{"compound": "polar orthorhombic (Pca21) HfO2 with Sr on 3.12% of the cation sites and compensating vacancies on 1.56% of the O sites", "system": "(001) film at +3% biaxial strain, one quasi-random Hf31SrO63 cell, uniform polarization reversal with the polar and spacer layers swapping roles", "method": "r2SCAN+rVV10", "remark": "not checked against measurements; the path passes a structure below both polar states", "energy barrier for polarization reversal [meV per formula unit]": 9.8}
{"compound": "Zr-doped polar orthorhombic (Pca2_1) HfO2 with Zr on 50% of cation sites, the dopants filling adjacent cation planes normal to the polar phase's c axis in turn", "system": "stress-free Hf16Zr16O64 supercell, uniform ferroelectric switching through the tetragonal phase", "method": "GGA-PBEsol", "remark": "not checked against measurements", "energy barrier for polarization reversal [meV per formula unit]": 58.4, "reaction energy of polarization switching, E_final − E_initial, without dopant rearrangement [meV per formula unit]": 0.0, "switched charge density along c divided by two (Ps) [μC cm⁻²]": 54.4}